Compound & Space group & Case & Functional & Theoretical band gap Eg [eV] \\
\hline
C3H20N4S10 & Fmm2, orthorhombic & - & PBEsol+D3(BJ) & 1.5 \\
NbNi2Sn2Y & R3m, rhombohedral & - & GGA-PBEsol & 0.4 \\
hexachlorobenzene (C6Cl6) & - & - & B3PW91 & 5.0 \\
Al5CoIr4 & P4/mmm, tetragonal & (001) biaxial strain, ε = +1.2% & r²SCAN & 0.0 \\